With vdW-DF-cx, we obtain for palladium(II) disulfate (space group I4/m, No. 87) a cell volume per atom of 15.3 Å^3/atom.
Calculations on Zr2Ta8Mn9 (space group I4/mmm) with r²SCAN yield a bulk modulus K of 185 GPa.
Calculations on Ir$_{2}$MnGa (space group P4/mmm, No. 123) with GGA-PBEsol yield a largest atomic magnetic moment of 2.57 μB, a J$_{s}$ of 0.00 T, an abs(P(E$_{F}$)) of 0.00 % and an energy by which FM order is favored over the best competing order of -235 meV per magnetic atom.
Calculations on the (310) surface of triniobium aluminide (space group P4$_{2}$/n, No. 86) with r²SCAN yield a work function φ of 4.01 eV.
With r²SCAN, we obtain for BaMg2Sn (space group I4/mmm) an E$_{form}$ of -0.28 eV per atom.
Calculations on Cu$_{2}$ZnMnIn$_{2}$O$_{6}$ (space group Pm, No. 6) with r2SCAN+U yield a largest atomic magnetic moment of 3.99 μB, a J$_{s}$ of 0.00 T and an energy by which FM order is favored over the best competing order of -56 meV per magnetic atom.
Calculations on ZnNi$_{2}$ZrO$_{5}$ (space group P2$_{1}$/c, No. 14) with r2SCAN+U yield a calculated band-gap energy of 3.20 eV.
With HSE, we obtain for germanium disulfide (space group Cc, No. 9) (remark: relaxed again to an a axis 22% longer than its try's) a HSE06 Raman efficiency of the most intense line above 50 cm⁻¹ of 1044.9 10⁻⁹ per cm and steradian, a HSE06 differential Raman cross section per unit volume summed over all non-LO lines above 50 cm⁻¹ of 5406.0 10⁻⁹ per cm and steradian, a HSE06 area fraction of the strongest peak in the Raman spectrum of 19 % and a highest zone-centre vibrational wavenumber from HSE06, excluding the LO shift of 499 1/cm.